DFT results

Formula & Symmetry & Method & Result \\
\hline
manganese thiophosphate (MnPS₃) & C2/m, #12 & rev-vdW-DF2 & V/N 19 Å³ per atom \\
Ir₇GeSi & P3m1, #156 & PBE & formation energy per atom 0.1 eV/atom \\